- wurtzite BeTe (space group P63mc): GFN1-xTB (tight binding) C44 49.74 GPa
- GaAlAs2 (space group P3m1): GFN1-xTB (tight binding) C44 23.84 GPa, VRH Poisson's ratio 0.293, empirical-model Hv 4.442 GPa, longitudinal wave speed cL in a polycrystal 4.735 km/s, transverse wave speed cT in a polycrystalline solid 2.560 km/s, Debye temperature from elastic constants 300.0 K
- Be2MgP2 (space group P-3m1, no. 164), ε_[11-20] = -1.6%, uniaxial: HSE06@PBE calculated minimum direct energy gap 3.401 eV
- AsGaInSb (space group P3m1, no. 156): DFT-PBE cell volume per atom 30 Å^3/atom
- AlGaO3 (space group R-3c, no. 167), with the lattice vectors of InAlO3: PBE+D3 hole effective mass mh* harmonically averaged over directions 0.619 m_e
- CdPt2 (space group Fd-3m, no. 227): PET-OMAD-S (machine-learned potential) frequency of the lowest Γ-point optical mode (negative values denote imaginary frequencies) -56.53 1/cm
- S2Se2SnZr, nanosheet, biaxially strained in plane by +1.5%: DFT-HSE06 calculated band-gap energy 0.6 eV
- Ga6HfMn6 (space group P6/mmm, no. 191): DFT-PBEsol formation enthalpy -0.2 eV atom⁻¹
- GeO6Si2 (space group C2, no. 5), ε_[100] = -3%, uniaxial: PBE0@PBE calculated band-gap energy 7.1 eV
- AsGa5P4 (space group Imm2, no. 44): GFN1-xTB (tight binding) cell volume per atom 23 Å^3/atom
- Ca2CuFeO4 (space group P4/mmm, no. 123), +3.6% (001) biaxial strain: DFT-PBEsol unit-cell edge length a 3.958 Å, length of lattice vector c 6.268 Å, density 4.457 g/cm³, mean NN distance 2.105 Å, shortest Ca–X distance (X in the first shell) 2.484 Å, distance from Ca to its farthest first-shell neighbor 2.566 Å
- Ba2GaO6Ta (space group P4/mmm, no. 123), -1.2% (100) biaxial strain: HSE06@PBE calculated band-gap energy 3.1 eV
- BrClK2 (space group R-3m, no. 166), -3% (0001) biaxial strain: DFT-PBEsol frequency of the lowest Γ-point optical mode (negative values denote imaginary frequencies) 88.80 1/cm, average high-frequency dielectric constant 2.547
- AlAs4Ga2In (space group P-4m2, no. 115), ε_[110] = -2.25%, uniaxial: DFT-PBEsol calculated band-gap energy 0.3 eV
- dialuminum tritelluride (space group P-3m1, no. 164): LDA (VWN) calculated band-gap energy 0.0 eV [measured: Al2Te3 (hexagonal, P63mc): band gap 2.3 eV]
- Mo4S4SeTe3 (space group P3m1), +3% shear strain between [11-20] and [1-100]: PBE+D3(BJ) mean NN distance 2.510 Å, shortest Se–X distance (X in the first shell) 2.525 Å, distance from Se to its farthest first-shell neighbor 2.548 Å